DFT results

* Fe2 P2 U1 in P4/nmm, tetragonal, (001) biaxial strain, ε = +1.5%: r2SCAN (remark: doubtful) N(E) within ~0.2 eV of E_F 0.924 states/eV per atom, spin polarisation near the Fermi level -55.89 %, largest single-site spin moment (m_max) 2.301 μ_B, ΔE vs. the undeformed cell -77.97 meV/atom, direction-averaged in-plane stress σ_ip (positive for tension) 3.436 GPa
* Ag1 Cu2 In4 in R-3m, rhombohedral: HISS N(E) within ~0.2 eV of E_F 0.313 states/eV per atom
* MgY2 in I4/mmm, +2.25% biaxial strain in the (100) plane: HSE06 N(E) within ~0.2 eV of E_F 0.858 states/eV per atom, Fermi velocity averaged over the Fermi surface 2.948 10⁵ m/s, ΔE vs. the undeformed cell 6.928 meV/atom, direction-averaged in-plane stress σ_ip (positive for tension) 1.608 GPa
* Co2 Sc2 Zr3 in C2/m, monoclinic, at 1.5 GPa: PBEsol N(E) within ~0.2 eV of E_F 1.108 states/eV per atom
* Y3PdIn5 in P-62m, +1.5% uniaxial strain along [1-100], other dimensions held: AM05 N(E) within ~0.2 eV of E_F 0.343 states/eV per atom
* Fe5 Mn2 Ni1 in P4mm, tetragonal: PBEsol N(E) within ~0.2 eV of E_F 1.141 states/eV per atom, spin polarisation near the Fermi level 15.93 %, largest single-site spin moment (m_max) 2.628 μ_B
* ordered AuCd0.5Zn0.5 in P4/mmm, tetragonal, P4/mmm before relaxation: PBEsol+D3(BJ) N(E) within ~0.2 eV of E_F 0.230 states/eV per atom, Fermi velocity averaged over the Fermi surface 13.33 10⁵ m/s
* Mo3Co3Pt in R3m, at 8 GPa: r2SCAN N(E) within ~0.2 eV of E_F 0.873 states/eV per atom, spin polarisation near the Fermi level -27.04 %, largest single-site spin moment (m_max) 1.719 μ_B
* Zr4AlCN4 in Imm2, on the lattice of Zr4CrCN4: N12 N(E) within ~0.2 eV of E_F 0.238 states/eV per atom
* C3 Hf3 N1 V1 in Cm, monoclinic, constrained to the Ti3VC3N lattice: SG4 N(E) within ~0.2 eV of E_F 0.213 states/eV per atom
* Hf1 Te6 Ti2 in P-31m, trigonal: optB88-vdW (remark: doubtful: the average over energy may be far from the value at the Fermi level itself, and can even change the other way) N(E) within ~0.2 eV of E_F 0.462 states/eV per atom
* Re2 S3 Se3 Ta1 in Cm, monoclinic: N12 N(E) within ~0.2 eV of E_F 0.438 states/eV per atom
* Cd1 Sn1 Te2 in P4/mmm, tetragonal, constrained to the PbSnTe2 lattice: LDA N(E) within ~0.2 eV of E_F 0.288 states/eV per atom, Fermi velocity averaged over the Fermi surface 5.283 10⁵ m/s
* Ge2 Mn6 P1 in P-62m, hexagonal, FM: AM05 N(E) within ~0.2 eV of E_F 0.865 states/eV per atom, spin polarisation near the Fermi level 64.13 %, largest single-site spin moment (m_max) 2.629 μ_B
* Ag1 Ti2 in I4/mmm, tetragonal, ε = +1.5% along [100], all other strain components zero: PBEsol N(E) within ~0.2 eV of E_F 0.711 states/eV per atom, Fermi velocity averaged over the Fermi surface 3.239 10⁵ m/s, ΔE vs. the undeformed cell 2.021 meV/atom, applied uniaxial stress (σ > 0 for tension) 2.808 GPa
* Al1 Ni3 Si2 in P4/mmm, tetragonal, at 2.5 GPa: WC N(E) within ~0.2 eV of E_F 0.255 states/eV per atom